| compound | symmetry | functional | result |
|---|---|---|---|
| monoclinic Sr4PbSn | P2_1/m | r²SCAN+rVV10 | mass density 4.93 g/cm³; ΔE vs. competing phases 0 meV per atom; atomization energy per atom 3.13 eV atom⁻¹ |
| rhombohedral NaZn4P3 | R-3m | r²SCAN | mass density 4.25 g/cm³; ΔE vs. competing phases -12 meV per atom; atomization energy per atom 2.53 eV atom⁻¹ |
| hexagonal Li5Hg3 | P6_3/mcm | GGA-PBEsol | mass density 7.21 g/cm³; electronic density of states at the Fermi level N(EF) 0.40 per eV per atom |
| tetragonal Mo5SiP2 | I4/mcm | r²SCAN | mass density 8.50 g/cm³; ΔE vs. competing phases 135 meV per atom; atomization energy per atom 5.33 eV atom⁻¹; electronic density of states at the Fermi level N(EF) 0.93 per eV per atom |